First-principles data

According to the study of a defect (r²SCAN+rVV10, along one configuration coordinate), a $\mathrm{Sb_{Te}}$ center in Na$_{2}$HgSiTe$_{4}$ (space group I$\bar{4}$2m, tetragonal) has a defect's Huang-Rhys factor of 18.1 and a room-temperature width of the acceptor's emission band of 0.30 eV.
According to r²SCAN, the (0001) surface of Nb5Si3N (space group P63/mcm) has a surface energy of 2.33 J/m2.
According to r²SCAN, EuAuIn$_{2}$ (space group Cmcm, orthorhombic) has an energy of formation of -0.65 eV/atom.
At the r²SCAN level, BeGa$_{2}$S$_{4}$ (space group I$\bar{4}$2m, tetragonal) shows a shear modulus of 40 GPa and a Young's modulus of 99 GPa.
According to r²SCAN+D4, Sb$_{2}$AsSe (space group Cm, monoclinic) has a density of 6.31 g/cm³, an energy above competing phases of 122 meV/atom and a states at Fermi level of 0.32 per eV per atom.
At the r²SCAN level, MgCuGa (space group Amm2, orthorhombic) shows a volume of 15.5 Å³/atom.
At the GGA-PBEsol level, Cd$_{8}$Si$_{8}$Sb$_{15}$Te (space group C2, monoclinic) shows a density of 5.34 g/cm³, an energy above competing phases of 124 meV/atom and a states at Fermi level of 0.25 per eV per atom.
At the r²SCAN level, YHf$_{2}$N$_{3}$ (space group P$\bar{3}$m1, trigonal) shows a surface energy of the lowest termination of the easiest face of 1.54 J/m² and a work function of the lowest termination of the easiest face of 1.77 eV.
At the r²SCAN+rVV10 level, Pt$_{3}$Rh$_{2}$Se$_{10}$ (001) (space group C2/m, monoclinic) shows a work function of 5.75 eV.
According to r²SCAN, against HSE06's band edges, a $\mathrm{Zn_{Ga}}$ center in alpha-GaN has a defect's deepest level, from the nearer band edge of 0.57 eV and a defect's acceptor level, above the valence-band top of 0.57 eV.
At the G0W0 with spin-orbit coupling level, Cs$_{2}$Te (space group Fm$\bar{3}$m, cubic) shows a computed band gap of 3.33 eV. Experiment gives Cs2Te (Pnma) a band gap of 3.3 eV.
According to r²SCAN+rVV10, SrTiSi$_{2}$O$_{7}$ (space group P2$_{1}$/c, monoclinic) has a mean surface energy of the equilibrium shape of 1.16 J/m², a share of the equilibrium shape on its main form of face of 38 %, a flatness of the equilibrium shape of 1.07, an elongation of the equilibrium shape of 1.18, a sphericity of the equilibrium shape of 0.89 and a formation energy of a 5 nm particle of -3.147 eV per atom.
At the r²SCAN level, Zr$_{6}$O (001) (space group P222$_{1}$, orthorhombic) shows a surface energy of 1.80 J/m2.
At the r²SCAN+U level, olivine-type CaMgGeO$_{4}$ shows a volume of 12.8 Å³/atom.
According to r²SCAN, Ca2NiGe2 (space group C2/m) has a bulk modulus of 63 GPa.
At the r²SCAN+rVV10 level, CuRh2Se4 (space group Fd-3m) shows an energy of formation of -0.48 eV/atom.